Calculated properties

HSE06 run on m-ZrO2, Si_{Zr}-Hf_{Zr} associate, charge -1, spin 1/2, about C1 symmetry, nucleus: Zr with 7 O at 2.03 to 2.31 Å, 2.93 Å from the atom with the most spin (remark: the isotropic part is numerically unsure by about 3 MHz; the isotropic part lacks core polarization) finished: smallest-magnitude principal value of the ⁹¹Zr hyperfine tensor = -4.48 MHz, intermediate-magnitude principal value of the ⁹¹Zr hyperfine tensor = -4.94 MHz, ⁹¹Zr hyperfine interaction tensor eigenvalue of greatest magnitude = -6.60 MHz
PBE0-D3(BJ)/SMD//B3LYP-D4 run on cleavage of the Si–Sn bond by aqueous HF2⁻ in the SiH2(OH)-SnH3 cluster model of SiGeSn, 3 additional explicit H₂O, etchant at 1 mol L⁻¹, associative reaction path (remark: this method missed its lab check; the change with temperature is unreliable; rough, as its top isn't a saddle) finished: log₁₀(k_TST/s⁻¹) per bond (80 °C, [etchant] = 1 M) = 4.0